First-principles data

compound	symmetry	method	remark	E<sub>f</sub> [eV per atom]
Ti3TaIn2C2	P3m1	RPA@r2SCAN	-	-0.68
MoZr<sub>2</sub>Te<sub>6</sub>	C2/m	r2SCAN+rVV10	doubtful: it includes the strain energy of another functional's geometry	-0.68
SrCdCr2O8	I-4m2	PBEsol	-	-1.98
VTa<sub>2</sub>ZrS<sub>8</sub>	P2/m	rVV10	-	-1.23
Sn3NbS3Se5	P3m1	r2SCAN+rVV10	-	-0.60
Sn2VMo2S10	P-3m1	LDA	doubtful: it includes the strain energy of another functional's geometry	-0.61
InAgS<sub>2</sub>	Amm2	r2SCAN	-	-0.48
AuNi<sub>3</sub>Hf<sub>4</sub>	Pm	r2SCAN	-	-0.48
InSbO<sub>2</sub>	R-3m	RPA@r2SCAN	-	-1.34
CoFeNb<sub>10</sub>	I4/mmm	SevenNet-0 (machine-learned potential)	-	0.00
Cu<sub>2</sub>Si<sub>3</sub>	P-3m1	SCAN	doubtful: it includes the strain energy of another functional's geometry	0.30
Ba4Au2AsP	P2/m	PBEsol	-	-0.84